{"formula": "HfZrN", "sg": "P3m1", "xc": "GGA-PBE", "mean atomic volume [Å3/atom]": 16.1}
{"formula": "Rb₂BeSiO₄", "sg": "F4̄3m", "xc": "r²SCAN", "mean atomic volume [Å3/atom]": 13.4}
{"formula": "Ca₃UN₄", "sg": "I4/mmm", "xc": "r²SCAN+rVV10", "mean atomic volume [Å3/atom]": 14.6}
{"formula": "PbSnCl₄", "sg": "P2₁/m", "xc": "r²SCAN+rVV10", "mean atomic volume [Å3/atom]": 25.9}
{"formula": "YHO", "sg": "Pnma", "xc": "r²SCAN+rVV10", "mean atomic volume [Å3/atom]": 12.4}
{"formula": "Cu2PdGa", "sg": "F-43m", "xc": "GGA-PBE", "mean atomic volume [Å3/atom]": 13.5}
{"formula": "tetragonal TlTcO₄", "xc": "r²SCAN", "mean atomic volume [Å3/atom]": 17.9}
{"formula": "NbS₂ICl", "sg": "Cm", "xc": "r²SCAN+rVV10", "mean atomic volume [Å3/atom]": 24.3}